Computed values

Formula & Symmetry & System & Theory & Result \\
\hline
AlCa$_2$Sr & P4/mmm, #123 & - & OFR2 & computed band-gap energy 0.00 eV \\
Pt$_2$Te & P6$_3$/mmc, #194 & - & r2SCAN & volume per atom 19.6 Å³/atom \\
Al$_2$CuZr & P4/mmm, #123 & - & optB88-vdW & N(E) within ~0.2 eV of E$_F$ 0.393 states/eV per atom; average band velocity magnitude at E$_F$ 5.430 10⁵ m/s \\
Mg$_3$BN$_3$ & P4/mmm, #123 & (001)-plane biaxial strain: +3%, cell clamped out of plane & HSE06 & frequency of the lowest Γ-point optical mode (negative values denote imaginary frequencies) 152.9 cm-1 \\